Q: What does transition-state theory on optB88-vdW//r2SCAN+rVV10 give for the reaction O-H* + MoCl5 → O-MoCl4* + HCl at a full inhibitor layer of (3-aminopropyl)triethoxysilane (bound by APTES + H* → SiC7H18NO2* + C2H6O; 1.4 per nm²) on amorphous SiO$_{2}$ with 4.1 OH/nm² (10 Pa gas pressure, 1.45 nm² cell) (remark: not checked against measurements; an unconfirmed saddle; one patch of a glass that a learned potential made; the slab has a lower form; with estimated vibrations)?
A: The log10 of the rate constant of the reaction from the adsorbed state in s⁻¹ (400 °C) is 5.0.